Calculated properties

* GaAu2Mg2 in Immm, orthorhombic: BLYP (remark: doubtful: it relaxed to a cell whose proportions differ from the given one's by over 8%) DOS near EF (about ±0.2 eV) 0.317 states/eV per atom
* SnTa4C2Se in P-6m2, hexagonal: DFT (PBEsol) enthalpy of formation -0.53 eV atom⁻¹